Calculations on an O atom (neighbours Zn at 1.94 Å (which has 3 O), Zn at 2.00 Å (4 O), Zn at 2.00 Å (4 O), Zn at 2.09 Å (4 O); 2.35 Å from the defect) at an O vacancy (charge +2; the missing O was bonded to 4 Zn; nearest metals Zn at 2.0 Å, Zn at 2.4 Å, Zn at 2.4 Å, Zn at 2.5 Å and Zn at 3.2 Å) in amorphous In-Zn mixed oxide with a molar In-to-Zn ratio of 1:5 (broadening of 1 eV, energy axis shifted so the ZnO peak matches experiment) with r2SCAN with half a core hole (remark: not checked against measurements; a learned potential made the glass; includes a lasting rearrangement of the glass) yield a peak cross-section of the O K-edge absorption (1st of 3 peaks) of 1.07 Mb, a peak cross-section of the O K-edge absorption (2nd of 3 peaks) of 0.99 Mb and a peak cross-section of the O K-edge absorption (3rd of 3 peaks) of 0.52 Mb.
Calculations on an O atom (neighbours Ga at 1.83 Å (which has 4 O), Ga at 1.84 Å (4 O), Ga at 1.95 Å (5 O)) in amorphous In-Ga mixed oxide with a molar In-to-Ga ratio of 1:5 (pristine, quenched model 7, 1 eV broadening, energies calibrated against the measured ZnO peak) with LAK with a full core hole on r2SCAN geometries (remark: not checked against measurements; a learned potential made the glass) yield a peak cross-section of the O K-edge absorption (1st of 3 peaks) of 1.09 Mb, a peak cross-section of the O K-edge absorption (2nd of 3 peaks) of 0.82 Mb and a peak cross-section of the O K-edge absorption (3rd of 3 peaks) of 0.52 Mb.
With LAK with a full core hole on r2SCAN geometries, we obtain for an O atom (of a hydroxyl; neighbours Ga at 1.87 Å (which has 4 O), In at 2.25 Å (6 O); H at 0.971 Å; 0.97 Å from the defect) at interstitial H (charge +1; as a hydroxyl; nearest metals Ga at 2.3 Å, In at 2.8 Å, Ga at 3.0 Å, Zn at 3.1 Å and Ga at 3.2 Å) in amorphous indium gallium zinc oxide with an atomic ratio of In:Ga:Zn = 1:4:1 (broadening of 1 eV, energy axis shifted so the ZnO peak matches experiment) (remark: not checked against measurements; a learned potential made the glass; includes a lasting rearrangement of the glass) a peak cross-section of the O K-edge absorption (1st of 2 peaks) of 1.64 Mb and a peak cross-section of the O K-edge absorption (2nd of 2 peaks) of 1.04 Mb.
With LAK with a full core hole on r2SCAN geometries, we obtain for an O atom (neighbours Ga at 1.85 Å (which has 5 O), Zn at 1.94 Å (4 O), In at 2.27 Å (5 O)) in amorphous indium gallium zinc oxide with an atomic ratio of In:Ga:Zn = 1:2:1 (pristine, quenched model 6, 1 eV broadening, energies calibrated against the measured ZnO peak) (remark: not checked against measurements; a learned potential made the glass) a peak cross-section of the O K-edge absorption (1st of 3 peaks) of 0.88 Mb, a peak cross-section of the O K-edge absorption (2nd of 3 peaks) of 0.93 Mb and a peak cross-section of the O K-edge absorption (3rd of 3 peaks) of 0.89 Mb.
With LAK with a full core hole on r2SCAN geometries, we obtain for an O atom (of a hydroxyl; neighbours In at 2.15 Å (which has 5 O), In at 2.20 Å (6 O), In at 2.25 Å (6 O); H at 0.986 Å; 0.99 Å from the defect) at interstitial H (charge +1; as a hydroxyl; nearest metals In at 2.5 Å, In at 2.7 Å, Ga at 2.7 Å, In at 2.7 Å and In at 2.9 Å) in amorphous In-Ga oxide (In:Ga = 2:1) (1 eV broadening, energy scale calibrated to ZnO's measured peak) (remark: not checked against measurements; a learned potential made the glass) a peak cross-section of the O K-edge absorption (1st of 4 peaks) of 1.00 Mb, a peak cross-section of the O K-edge absorption (2nd of 4 peaks) of 1.21 Mb, a peak cross-section of the O K-edge absorption (3rd of 4 peaks) of 0.77 Mb and a peak cross-section of the O K-edge absorption (4th of 4 peaks) of 0.79 Mb.
Calculations on an O atom (neighbours Ga at 1.81 Å (which has 4 O), Zn at 2.00 Å (4 O), In at 2.11 Å (5 O)) in amorphous indium gallium zinc oxide with an atomic ratio of In:Ga:Zn = 2:1:2 (pristine, quenched model 6, 1 eV broadening, energies calibrated against the measured ZnO peak) with r2SCAN with a full core hole (remark: not checked against measurements; a learned potential made the glass) yield a peak cross-section of the O K-edge absorption (1st of 3 peaks) of 1.09 Mb, a peak cross-section of the O K-edge absorption (2nd of 3 peaks) of 1.18 Mb and a peak cross-section of the O K-edge absorption (3rd of 3 peaks) of 0.37 Mb.
Calculations on an O atom (neighbours Zn at 2.09 Å (which has 4 O), In at 2.17 Å (6 O), In at 2.26 Å (6 O), In at 2.27 Å (6 O), Zn at 2.34 Å (4 O)) in amorphous In-Zn oxide (In:Zn = 1:3) (defect-free, quenched sample 7, rearranged to a lower form, 1 eV broadening, energy scale calibrated to ZnO's measured peak) with r2SCAN with half a core hole (remark: not checked against measurements; a learned potential made the glass) yield a peak cross-section of the O K-edge absorption (1st of 3 peaks) of 1.16 Mb, a peak cross-section of the O K-edge absorption (2nd of 3 peaks) of 1.05 Mb and a peak cross-section of the O K-edge absorption (3rd of 3 peaks) of 0.42 Mb.
Calculations on an O atom (neighbours In at 2.05 Å (which has 4 O), In at 2.06 Å (5 O), In at 2.15 Å (6 O); 3.3 Å from the defect) at an O vacancy (charge +2; the missing O was bonded to 4 In; nearest metals In at 2.3 Å, In at 2.5 Å, In at 2.7 Å, In at 2.8 Å and Zn at 3.1 Å) in amorphous In-Zn oxide (In:Zn = 1:1) (1 eV broadening, energy scale calibrated to ZnO's measured peak) with LAK with a full core hole on r2SCAN geometries (remark: not checked against measurements; a learned potential made the glass; includes a lasting rearrangement of the glass) yield a peak cross-section of the O K-edge absorption (1st of 4 peaks) of 0.83 Mb, a peak cross-section of the O K-edge absorption (2nd of 4 peaks) of 0.64 Mb, a peak cross-section of the O K-edge absorption (3rd of 4 peaks) of 0.69 Mb and a peak cross-section of the O K-edge absorption (4th of 4 peaks) of 0.36 Mb.
With r2SCAN with a full core hole, we obtain for an O atom (neighbours In at 2.14 Å (which has 6 O), In at 2.20 Å (6 O), In at 2.20 Å (5 O), In at 2.24 Å (6 O)) in amorphous indium gallium zinc oxide with an atomic ratio of In:Ga:Zn = 3:1:1 (pristine, quenched model 6, 1 eV broadening, energies calibrated against the measured ZnO peak) (remark: not checked against measurements; a learned potential made the glass) a peak cross-section of the O K-edge absorption (1st of 3 peaks) of 1.31 Mb, a peak cross-section of the O K-edge absorption (2nd of 3 peaks) of 0.56 Mb and a peak cross-section of the O K-edge absorption (3rd of 3 peaks) of 1.02 Mb.
With r2SCAN with half a core hole, we obtain for an O atom (neighbours Ga at 1.88 Å (which has 4 O), Zn at 1.97 Å (4 O), Zn at 1.99 Å (4 O), Zn at 2.13 Å (5 O)) in amorphous indium gallium zinc oxide with an atomic ratio of In:Ga:Zn = 1:1:2 (pristine, quenched model 8, 1 eV broadening, energies calibrated against the measured ZnO peak) (remark: not checked against measurements; a learned potential made the glass) a peak cross-section of the O K-edge absorption (1st of 3 peaks) of 1.28 Mb, a peak cross-section of the O K-edge absorption (2nd of 3 peaks) of 1.09 Mb and a peak cross-section of the O K-edge absorption (3rd of 3 peaks) of 0.62 Mb.
With r2SCAN with half a core hole, we obtain for an O atom (neighbours Ga at 1.92 Å (which has 4 O), Ga at 1.96 Å (4 O), Ga at 1.97 Å (4 O), In at 2.45 Å (6 O); 2.22 Å from the defect) at an O vacancy (charge +2; the missing O was bonded to 1 In and 2 Ga; nearest metals Ga at 1.9 Å, Ga at 2.1 Å, In at 2.1 Å, In at 3.3 Å and Ga at 3.5 Å) in amorphous indium gallium zinc oxide with an atomic ratio of In:Ga:Zn = 3:2:1 (broadening of 1 eV, energy axis shifted so the ZnO peak matches experiment) (remark: not checked against measurements; a learned potential made the glass; includes a lasting rearrangement of the glass) a peak cross-section of the O K-edge absorption (1st of 4 peaks) of 1.60 Mb, a peak cross-section of the O K-edge absorption (2nd of 4 peaks) of 1.10 Mb, a peak cross-section of the O K-edge absorption (3rd of 4 peaks) of 0.59 Mb and a peak cross-section of the O K-edge absorption (4th of 4 peaks) of 0.51 Mb.
With r2SCAN with half a core hole, we obtain for an O atom (neighbours Ga at 1.88 Å (which has 4 O), Ga at 2.01 Å (5 O), In at 2.16 Å (5 O), In at 2.45 Å (5 O); 1.63 Å from the defect) at an O vacancy (charge +2; the missing O was bonded to 2 In and 1 Ga; nearest metals In at 2.1 Å, Ga at 2.2 Å, In at 2.5 Å, In at 2.9 Å and In at 3.1 Å) in amorphous In-Ga mixed oxide with a molar In-to-Ga ratio of 1:2 (broadening of 1 eV, energy axis shifted so the ZnO peak matches experiment) (remark: not checked against measurements; a learned potential made the glass; includes a lasting rearrangement of the glass) a peak cross-section of the O K-edge absorption (the only peak) of 1.31 Mb.
With r2SCAN with a full core hole, we obtain for an O atom (neighbours Ga at 1.87 Å (which has 4 O), Zn at 1.88 Å (3 O), In at 2.07 Å (5 O); 3.83 Å from the defect) at an O vacancy (charge 0; the missing O was bonded to 2 In, 1 Ga and 1 Zn; nearest metals In at 1.8 Å, Zn at 1.9 Å, In at 2.3 Å, Zn at 3.2 Å and Ga at 3.2 Å) in amorphous indium gallium zinc oxide with an atomic ratio of In:Ga:Zn = 1:3:2 (broadening of 1 eV, energy axis shifted so the ZnO peak matches experiment) (remark: not checked against measurements; a learned potential made the glass; includes a lasting rearrangement of the glass) a peak cross-section of the O K-edge absorption (1st of 2 peaks) of 1.04 Mb and a peak cross-section of the O K-edge absorption (2nd of 2 peaks) of 0.74 Mb.
With r2SCAN with a full core hole, we obtain for an O atom (neighbours Ga at 1.86 Å (which has 4 O), Ga at 1.89 Å (4 O), Ga at 1.89 Å (4 O)) in amorphous Ga-Zn mixed oxide with a molar Ga-to-Zn ratio of 1:1 (pristine, quenched model 6, 1 eV broadening, energies calibrated against the measured ZnO peak) (remark: not checked against measurements; a learned potential made the glass) a peak cross-section of the O K-edge absorption (1st of 2 peaks) of 1.19 Mb and a peak cross-section of the O K-edge absorption (2nd of 2 peaks) of 1.04 Mb.
Calculations on an O atom (neighbours Ga at 1.95 Å (which has 5 O), Zn at 1.97 Å (4 O), In at 2.17 Å (6 O), In at 2.43 Å (6 O)) in amorphous indium gallium zinc oxide with an atomic ratio of In:Ga:Zn = 3:1:2 (pristine, quenched model 2, 1 eV broadening, energies calibrated against the measured ZnO peak) with r2SCAN with half a core hole (remark: not checked against measurements; a learned potential made the glass) yield a peak cross-section of the O K-edge absorption (1st of 3 peaks) of 1.19 Mb, a peak cross-section of the O K-edge absorption (2nd of 3 peaks) of 0.89 Mb and a peak cross-section of the O K-edge absorption (3rd of 3 peaks) of 0.38 Mb.
With r2SCAN with a full core hole, we obtain for an O atom (neighbours Zn at 1.98 Å (which has 4 O), Zn at 2.00 Å (4 O), In at 2.16 Å (5 O), In at 2.20 Å (6 O)) in amorphous InGaZnO4 of low density (5.53 g/cm³) (defect-free, quenched sample 7, 1 eV broadening, energy scale calibrated to ZnO's measured peak) (remark: not checked against measurements; a learned potential made the glass) a peak cross-section of the O K-edge absorption (1st of 2 peaks) of 1.12 Mb and a peak cross-section of the O K-edge absorption (2nd of 2 peaks) of 1.15 Mb.
Calculations on an O atom (neighbours Zn at 1.82 Å (which has 3 O), In at 2.09 Å (5 O), In at 2.10 Å (5 O)) in amorphous In-Ga-Zn oxide (In:Ga:Zn = 5:1:6) (defect-free, quenched sample 5, 1 eV broadening, energy scale calibrated to ZnO's measured peak) with r2SCAN with half a core hole (remark: not checked against measurements; a learned potential made the glass) yield a peak cross-section of the O K-edge absorption (1st of 3 peaks) of 1.14 Mb, a peak cross-section of the O K-edge absorption (2nd of 3 peaks) of 0.71 Mb and a peak cross-section of the O K-edge absorption (3rd of 3 peaks) of 0.54 Mb.
Calculations on an O atom (of a hydroxyl; neighbours Zn at 1.89 Å (which has 4 O), Zn at 2.04 Å (5 O), In at 2.30 Å (6 O); H at 0.970 Å; 0.97 Å from the defect) at interstitial H (charge +1; as a hydroxyl; nearest metals Zn at 2.3 Å, Zn at 2.4 Å, Ga at 2.5 Å, In at 2.9 Å and In at 2.9 Å) in amorphous indium gallium zinc oxide with an atomic ratio of In:Ga:Zn = 2:1:3 (broadening of 1 eV, energy axis shifted so the ZnO peak matches experiment) with r2SCAN with half a core hole (remark: not checked against measurements; a learned potential made the glass) yield a peak cross-section of the O K-edge absorption (1st of 4 peaks) of 1.10 Mb, a peak cross-section of the O K-edge absorption (2nd of 4 peaks) of 1.05 Mb, a peak cross-section of the O K-edge absorption (3rd of 4 peaks) of 0.84 Mb and a peak cross-section of the O K-edge absorption (4th of 4 peaks) of 0.59 Mb.
Calculations on an O atom (neighbours In at 2.07 Å (which has 5 O), In at 2.10 Å (6 O), In at 2.17 Å (6 O), In at 2.38 Å (6 O)) in amorphous In-Zn mixed oxide with a molar In-to-Zn ratio of 5:1 (pristine, quenched model 4, 1 eV broadening, energies calibrated against the measured ZnO peak) with r2SCAN with half a core hole (remark: not checked against measurements; a learned potential made the glass) yield a peak cross-section of the O K-edge absorption (1st of 3 peaks) of 1.04 Mb, a peak cross-section of the O K-edge absorption (2nd of 3 peaks) of 0.81 Mb and a peak cross-section of the O K-edge absorption (3rd of 3 peaks) of 0.88 Mb.
Calculations on an O atom (of a hydroxyl; neighbours Ga at 1.91 Å (which has 5 O), Zn at 1.93 Å (4 O); H at 0.984 Å; 0.98 Å from the defect) at interstitial H (charge +1; as a hydroxyl; nearest metals Ga at 2.4 Å, Ga at 2.5 Å, Zn at 2.5 Å, Ga at 2.6 Å and Ga at 3.4 Å) in amorphous Ga-Zn mixed oxide with a molar Ga-to-Zn ratio of 2:1 (broadening of 1 eV, energy axis shifted so the ZnO peak matches experiment) with r2SCAN with a full core hole (remark: not checked against measurements; a learned potential made the glass; includes a lasting rearrangement of the glass) yield a peak cross-section of the O K-edge absorption (1st of 4 peaks) of 1.25 Mb, a peak cross-section of the O K-edge absorption (2nd of 4 peaks) of 0.85 Mb, a peak cross-section of the O K-edge absorption (3rd of 4 peaks) of 0.76 Mb and a peak cross-section of the O K-edge absorption (4th of 4 peaks) of 0.47 Mb.
With r2SCAN with half a core hole, we obtain for an O atom (neighbours Zn at 1.98 Å (which has 4 O), In at 2.07 Å (6 O), In at 2.25 Å (6 O)) in amorphous In-Zn mixed oxide with a molar In-to-Zn ratio of 2:1 (pristine, quenched model 7, 1 eV broadening, energies calibrated against the measured ZnO peak) (remark: not checked against measurements; a learned potential made the glass) a peak cross-section of the O K-edge absorption (1st of 3 peaks) of 0.95 Mb, a peak cross-section of the O K-edge absorption (2nd of 3 peaks) of 0.93 Mb and a peak cross-section of the O K-edge absorption (3rd of 3 peaks) of 0.99 Mb.
Calculations on an O atom (neighbours Ga at 1.88 Å (which has 5 O), Zn at 1.90 Å (4 O), In at 2.27 Å (5 O), Zn at 2.28 Å (5 O)) in amorphous indium gallium zinc oxide with an atomic ratio of In:Ga:Zn = 2:3:1 (pristine, quenched model 1, 1 eV broadening, energies calibrated against the measured ZnO peak) with r2SCAN with half a core hole (remark: not checked against measurements; a learned potential made the glass) yield a peak cross-section of the O K-edge absorption (1st of 3 peaks) of 1.21 Mb, a peak cross-section of the O K-edge absorption (2nd of 3 peaks) of 0.78 Mb and a peak cross-section of the O K-edge absorption (3rd of 3 peaks) of 0.74 Mb.
With r2SCAN with a full core hole, we obtain for an O atom (of a hydroxyl; neighbours In at 2.19 Å (which has 6 O), In at 2.24 Å (6 O), In at 2.48 Å (6 O); H at 0.979 Å; 0.98 Å from the defect) at interstitial H (charge +1; as a hydroxyl; nearest metals In at 2.5 Å, In at 2.7 Å, In at 2.9 Å, In at 3.0 Å and In at 3.1 Å) in amorphous In-Ga mixed oxide with a molar In-to-Ga ratio of 3:1 (broadening of 1 eV, energy axis shifted so the ZnO peak matches experiment) (remark: not checked against measurements; a learned potential made the glass) a peak cross-section of the O K-edge absorption (1st of 3 peaks) of 1.31 Mb, a peak cross-section of the O K-edge absorption (2nd of 3 peaks) of 0.71 Mb and a peak cross-section of the O K-edge absorption (3rd of 3 peaks) of 0.77 Mb.
With r2SCAN with a full core hole, we obtain for an O atom (of a hydroxyl; neighbours Zn at 2.02 Å (which has 4 O), In at 2.16 Å (5 O), In at 2.34 Å (6 O); H at 1.010 Å; 1.01 Å from the defect) at interstitial H (charge +1; as a hydroxyl; nearest metals Zn at 2.4 Å, Zn at 2.6 Å, Zn at 2.6 Å, In at 2.7 Å and In at 2.8 Å) in amorphous In-Zn mixed oxide with a molar In-to-Zn ratio of 1:2 (broadening of 1 eV, energy axis shifted so the ZnO peak matches experiment) (remark: not checked against measurements; a learned potential made the glass) a peak cross-section of the O K-edge absorption (1st of 2 peaks) of 0.76 Mb and a peak cross-section of the O K-edge absorption (2nd of 2 peaks) of 1.65 Mb.
With r2SCAN with half a core hole, we obtain for an O atom (neighbours Ga at 1.84 Å (which has 4 O), Ga at 2.08 Å (5 O), Ga at 2.18 Å (5 O), In at 2.23 Å (6 O)) in amorphous In-Ga oxide (In:Ga = 1:1) (defect-free, quenched sample 8, 1 eV broadening, energy scale calibrated to ZnO's measured peak) (remark: not checked against measurements; a learned potential made the glass) a peak cross-section of the O K-edge absorption (1st of 3 peaks) of 1.11 Mb, a peak cross-section of the O K-edge absorption (2nd of 3 peaks) of 0.91 Mb and a peak cross-section of the O K-edge absorption (3rd of 3 peaks) of 1.24 Mb.
With r2SCAN with a full core hole, we obtain for an O atom (neighbours Ga at 1.87 Å (which has 4 O), Ga at 1.91 Å (4 O), Ga at 1.92 Å (3 O); 3.22 Å from the defect) at an O vacancy (charge 0; the missing O was bonded to 3 Ga; nearest metals Ga at 1.4 Å, Ga at 1.7 Å, Ga at 2.5 Å, Ga at 3.3 Å and Ga at 3.4 Å) in amorphous form of Ga2O3 (broadening of 1 eV, energy axis shifted so the ZnO peak matches experiment) (remark: not checked against measurements; a learned potential made the glass) a peak cross-section of the O K-edge absorption (1st of 3 peaks) of 0.85 Mb, a peak cross-section of the O K-edge absorption (2nd of 3 peaks) of 1.39 Mb and a peak cross-section of the O K-edge absorption (3rd of 3 peaks) of 0.39 Mb.